First-principles data

Q: What does r²SCAN with half a core hole give for an O atom (neighbours Ga at 1.81 Å (which has 4 O), Zn at 2.06 Å (5 O), In at 2.23 Å (6 O), In at 2.31 Å (6 O); 2.72 Å from the defect) at an O vacancy (charge +2; the missing O was bonded to 1 In, 2 Ga and 1 Zn; nearest metals Zn at 2.4 Å, Ga at 2.5 Å, In at 2.8 Å, Ga at 2.9 Å and Ga at 3.5 Å) in amorphous In-Ga-Zn oxide (In:Ga:Zn = 3:2:1) (1 eV broadening, energy scale calibrated to ZnO's measured peak) (remark: such values missed their lab check; a learned potential made the glass)?
A: The onset energy of the oxygen K-edge NEXAFS spectrum at the 0.25 Mb level is 532.13 eV, the centre of gravity of the oxygen K-edge X-ray absorption spectrum over 528–548 eV is 538.69 eV, the O K-edge XANES peak energy (peak 1 of 3) is 534.6 eV, the E_peak (O K-edge XAS, 2nd of 3 peaks) is 537.3 eV and the E_peak (O K-edge absorption, peak 3 of 3) is 542.2 eV.

Q: What does r²SCAN with a full core hole give for an O atom (neighbours Ga at 1.91 Å (which has 3 O), In at 2.09 Å (6 O), In at 2.10 Å (6 O); 3.18 Å from the defect) at an O vacancy (charge 0; the missing O was bonded to 1 In and 2 Ga; nearest metals Ga at 1.5 Å, Ga at 1.8 Å, In at 2.9 Å, In at 2.9 Å and Zn at 3.2 Å) in amorphous 1:2:1 indium-gallium-zinc oxide (1 eV smearing, energy calibration from the experimental ZnO peak position) (remark: such values missed their lab check; a learned potential made the glass)?
A: The onset energy of the oxygen K-edge NEXAFS spectrum at the 0.25 Mb level is 531.45 eV, the centre of gravity of the oxygen K-edge X-ray absorption spectrum over 528–548 eV is 538.55 eV, the O K-edge XANES peak energy (peak 1 of 2) is 533.3 eV and the E_peak (O K-edge XAS, 2nd of 2 peaks) is 539.2 eV.

Q: What does r²SCAN with half a core hole give for an O atom (neighbours Ga at 1.86 Å (which has 5 O), In at 2.10 Å (5 O), In at 2.10 Å (5 O); 2.57 Å from the defect) at an O vacancy (charge 0; the missing O was bonded to 3 In and 1 Zn; nearest metals In at 1.4 Å, In at 2.0 Å, In at 2.7 Å, Zn at 2.7 Å and Ga at 3.1 Å) in amorphous InGaZnO4 (cooled at 3 K/ps) (1 eV broadening, energy scale calibrated to ZnO's measured peak) (remark: such values missed their lab check; a learned potential made the glass; it may ionize in a larger cell)?
A: The onset energy of the oxygen K-edge NEXAFS spectrum at the 0.25 Mb level is 531.19 eV, the centre of gravity of the oxygen K-edge X-ray absorption spectrum over 528–548 eV is 538.69 eV, the O K-edge XANES peak energy (peak 1 of 4) is 532.6 eV, the E_peak (O K-edge XAS, 2nd of 4 peaks) is 536.9 eV, the E_peak (O K-edge absorption, peak 3 of 4) is 539.3 eV and the position of the 4th of 4 absorption peaks at the O K edge is 546.0 eV.

Task: estimate the r²SCAN with a full core hole result for an O atom (neighbours Ga at 1.84 Å (which has 4 O), In at 2.08 Å (5 O), In at 2.19 Å (5 O); 2.13 Å from the defect) at an O vacancy (charge +2; the missing O was bonded to 2 In and 1 Ga; nearest metals Ga at 2.0 Å, In at 2.3 Å, In at 2.6 Å, Ga at 2.9 Å and Ga at 3.7 Å) in amorphous In-Ga oxide (In:Ga = 2:1) (1 eV broadening, energy scale calibrated to ZnO's measured peak) (remark: such values missed their lab check; a learned potential made the glass).
Answer: onset energy of the oxygen K-edge NEXAFS spectrum at the 0.25 Mb level 531.69 eV, centre of gravity of the oxygen K-edge X-ray absorption spectrum over 528–548 eV 538.28 eV, O K-edge XANES peak energy (peak 1 of 3) 534.4 eV, E_peak (O K-edge XAS, 2nd of 3 peaks) 537.8 eV and E_peak (O K-edge absorption, peak 3 of 3) 544.0 eV

Q: What does r²SCAN with half a core hole give for an O atom (of a hydroxyl; neighbours Zn at 1.91 Å (which has 4 O), In at 2.30 Å (6 O); H at 0.976 Å; 0.98 Å from the defect) at interstitial H (charge +1; as a hydroxyl; nearest metals Zn at 2.4 Å, In at 2.6 Å, In at 2.8 Å, In at 2.9 Å and In at 3.0 Å) in amorphous In-Zn-O with In:Zn = 2:1 (1 eV smearing, energy calibration from the experimental ZnO peak position) (remark: such values missed their lab check; a learned potential made the glass; the structure isn't a minimum in HSE06)?
A: The onset energy of the oxygen K-edge NEXAFS spectrum at the 0.25 Mb level is 533.07 eV, the centre of gravity of the oxygen K-edge X-ray absorption spectrum over 528–548 eV is 539.91 eV, the O K-edge XANES peak energy (peak 1 of 3) is 535.6 eV, the E_peak (O K-edge XAS, 2nd of 3 peaks) is 537.8 eV and the E_peak (O K-edge absorption, peak 3 of 3) is 540.6 eV.

Task: estimate the r²SCAN with a full core hole result for an O atom (neighbours Zn at 1.90 Å (which has 4 O), Zn at 1.94 Å (4 O), In at 2.07 Å (5 O)) in amorphous In-Ga-Zn oxide (In:Ga:Zn = 4:1:1) (defect-free, quenched sample 6, 1 eV broadening, energy scale calibrated to ZnO's measured peak) (remark: such values missed their lab check; a learned potential made the glass).
Answer: onset energy of the oxygen K-edge NEXAFS spectrum at the 0.25 Mb level 531.35 eV, centre of gravity of the oxygen K-edge X-ray absorption spectrum over 528–548 eV 538.57 eV, O K-edge XANES peak energy (peak 1 of 3) 534.3 eV, E_peak (O K-edge XAS, 2nd of 3 peaks) 537.2 eV and E_peak (O K-edge absorption, peak 3 of 3) 544.8 eV

Q: What does r²SCAN with a full core hole give for an O atom (neighbours Ga at 1.85 Å (which has 4 O), In at 2.09 Å (5 O), In at 2.14 Å (4 O); 2.57 Å from the defect) at an O vacancy (charge +2; the missing O was bonded to 3 In; nearest metals In at 2.2 Å, In at 2.4 Å, In at 2.7 Å, Ga at 2.8 Å and Zn at 3.3 Å) in amorphous 2:3:1 indium-gallium-zinc oxide (1 eV smearing, energy calibration from the experimental ZnO peak position) (remark: such values missed their lab check; a learned potential made the glass)?
A: The onset energy of the oxygen K-edge NEXAFS spectrum at the 0.25 Mb level is 531.94 eV, the centre of gravity of the oxygen K-edge X-ray absorption spectrum over 528–548 eV is 538.28 eV, the O K-edge XANES peak energy (peak 1 of 3) is 533.0 eV, the E_peak (O K-edge XAS, 2nd of 3 peaks) is 537.1 eV and the E_peak (O K-edge absorption, peak 3 of 3) is 540.3 eV.

Task: estimate the r²SCAN with a full core hole result for an O atom (neighbours Ga at 1.80 Å (which has 4 O), In at 2.07 Å (6 O), Zn at 2.09 Å (5 O)) in amorphous 1:4:1 indium-gallium-zinc oxide (no defects, quench #7, broadening = 1 eV, energy calibrated to expt. ZnO peak) (remark: such values missed their lab check; a learned potential made the glass).
Answer: onset energy of the oxygen K-edge NEXAFS spectrum at the 0.25 Mb level 531.78 eV, centre of gravity of the oxygen K-edge X-ray absorption spectrum over 528–548 eV 538.71 eV, O K-edge XANES peak energy (peak 1 of 4) 533.4 eV, E_peak (O K-edge XAS, 2nd of 4 peaks) 536.1 eV, E_peak (O K-edge absorption, peak 3 of 4) 539.7 eV and position of the 4th of 4 absorption peaks at the O K edge 545.1 eV

Task: estimate the LAK with a full core hole on r²SCAN geometries result for an O atom (neighbours Ga at 1.92 Å (which has 5 O), Zn at 1.95 Å (4 O), Zn at 2.02 Å (4 O), Zn at 2.15 Å (5 O)) in amorphous Ga-Zn oxide (Ga:Zn = 1:5) (defect-free, quenched sample 1, 1 eV broadening, energy scale calibrated to ZnO's measured peak) (remark: such values missed their lab check; a learned potential made the glass).
Answer: onset energy of the oxygen K-edge NEXAFS spectrum at the 0.25 Mb level 532.32 eV, centre of gravity of the oxygen K-edge X-ray absorption spectrum over 528–548 eV 538.42 eV, O K-edge XANES peak energy (peak 1 of 2) 535.1 eV and E_peak (O K-edge XAS, 2nd of 2 peaks) 541.1 eV

Q: What does r²SCAN with half a core hole give for an O atom (neighbours In at 2.12 Å (which has 6 O), In at 2.15 Å (5 O), In at 2.16 Å (6 O), In at 2.22 Å (6 O)) in amorphous In-Zn-O with In:Zn = 5:1 (no defects, quench #1, broadening = 1 eV, energy calibrated to expt. ZnO peak) (remark: such values missed their lab check; a learned potential made the glass)?
A: The onset energy of the oxygen K-edge NEXAFS spectrum at the 0.25 Mb level is 531.48 eV, the centre of gravity of the oxygen K-edge X-ray absorption spectrum over 528–548 eV is 538.48 eV, the O K-edge XANES peak energy (peak 1 of 2) is 533.2 eV and the E_peak (O K-edge XAS, 2nd of 2 peaks) is 538.4 eV.

Task: estimate the r²SCAN with a full core hole result for an O atom (neighbours Ga at 1.80 Å (which has 4 O), Zn at 1.90 Å (4 O), Zn at 1.97 Å (5 O)) in amorphous Ga-Zn-O with Ga:Zn = 2:1 (no defects, quench #7, broadening = 1 eV, energy calibrated to expt. ZnO peak) (remark: such values missed their lab check; a learned potential made the glass).
Answer: onset energy of the oxygen K-edge NEXAFS spectrum at the 0.25 Mb level 531.99 eV, centre of gravity of the oxygen K-edge X-ray absorption spectrum over 528–548 eV 539.14 eV, O K-edge XANES peak energy (peak 1 of 3) 534.2 eV, E_peak (O K-edge XAS, 2nd of 3 peaks) 537.1 eV and E_peak (O K-edge absorption, peak 3 of 3) 545.6 eV

Task: estimate the LAK with a full core hole on r²SCAN geometries result for the mean spectrum of 8 random O atoms in amorphous In-Ga oxide (In:Ga = 1:2) (defect-free, quenched sample 6, 1 eV broadening, energy scale calibrated to ZnO's measured peak) (remark: such values missed their lab check; a learned potential made the glass).
Answer: onset energy of the oxygen K-edge NEXAFS spectrum at the 0.25 Mb level 532.40 eV, centre of gravity of the oxygen K-edge X-ray absorption spectrum over 528–548 eV 538.75 eV, O K-edge XANES peak energy (peak 1 of 2) 534.3 eV and E_peak (O K-edge XAS, 2nd of 2 peaks) 537.8 eV

Q: What does r²SCAN with a full core hole give for an O atom (of a hydroxyl; neighbours Zn at 1.89 Å (which has 4 O), Zn at 1.94 Å (4 O), Zn at 2.05 Å (4 O); H at 1.060 Å; 1.06 Å from the defect) at interstitial H (charge +1; as a hydroxyl; nearest metals Zn at 2.4 Å, Zn at 2.4 Å, Zn at 2.5 Å, Zn at 2.6 Å and In at 2.6 Å) in amorphous In-Zn-O with In:Zn = 1:2 (1 eV smearing, energy calibration from the experimental ZnO peak position) (remark: such values missed their lab check; a learned potential made the glass)?
A: The onset energy of the oxygen K-edge NEXAFS spectrum at the 0.25 Mb level is 533.47 eV, the centre of gravity of the oxygen K-edge X-ray absorption spectrum over 528–548 eV is 539.97 eV, the O K-edge XANES peak energy (peak 1 of 3) is 538.0 eV, the E_peak (O K-edge XAS, 2nd of 3 peaks) is 540.1 eV and the E_peak (O K-edge absorption, peak 3 of 3) is 546.6 eV.

Q: What does LAK with a full core hole on r²SCAN geometries give for an O atom (neighbours Ga at 1.85 Å (which has 4 O), Ga at 1.88 Å (4 O), Ga at 1.97 Å (4 O); 2.48 Å from the defect) at an O vacancy (charge +2; the missing O was bonded to 4 Ga; nearest metals Ga at 2.1 Å, Ga at 2.3 Å, Ga at 2.4 Å, Ga at 2.7 Å and Ga at 3.1 Å) in amorphous In-Ga-O with In:Ga = 1:5 (1 eV smearing, energy calibration from the experimental ZnO peak position) (remark: such values missed their lab check; a learned potential made the glass; includes a lasting rearrangement of the glass)?
A: The onset energy of the oxygen K-edge NEXAFS spectrum at the 0.25 Mb level is 532.70 eV, the centre of gravity of the oxygen K-edge X-ray absorption spectrum over 528–548 eV is 538.63 eV, the O K-edge XANES peak energy (peak 1 of 4) is 534.4 eV, the E_peak (O K-edge XAS, 2nd of 4 peaks) is 536.8 eV, the E_peak (O K-edge absorption, peak 3 of 4) is 541.0 eV and the position of the 4th of 4 absorption peaks at the O K edge is 546.1 eV.

Task: estimate the r²SCAN with half a core hole result for the mean spectrum of 8 random O atoms in amorphous Ga-Zn oxide (Ga:Zn = 1:1) (defect-free, quenched sample 8, 1 eV broadening, energy scale calibrated to ZnO's measured peak) (remark: such values missed their lab check; a learned potential made the glass).
Answer: onset energy of the oxygen K-edge NEXAFS spectrum at the 0.25 Mb level 532.51 eV, centre of gravity of the oxygen K-edge X-ray absorption spectrum over 528–548 eV 538.91 eV and E_peak of the O K-edge absorption (single peak) 535.2 eV

Q: What does LAK with a full core hole on r²SCAN geometries give for an O atom (neighbours Ga at 1.95 Å (which has 4 O), Ga at 1.95 Å (4 O), Ga at 1.97 Å (3 O), Zn at 2.20 Å (4 O); 2.59 Å from the defect) at an O vacancy (charge 0; the missing O was bonded to 2 Ga and 2 Zn; nearest metals Ga at 1.6 Å, Ga at 1.7 Å, Zn at 2.6 Å, Zn at 2.8 Å and Zn at 3.3 Å) in amorphous Ga-Zn-O with Ga:Zn = 1:2 (1 eV smearing, energy calibration from the experimental ZnO peak position) (remark: such values missed their lab check; a learned potential made the glass; includes a lasting rearrangement of the glass)?
A: The onset energy of the oxygen K-edge NEXAFS spectrum at the 0.25 Mb level is 533.29 eV, the centre of gravity of the oxygen K-edge X-ray absorption spectrum over 528–548 eV is 538.40 eV and the E_peak of the O K-edge absorption (single peak) is 535.5 eV.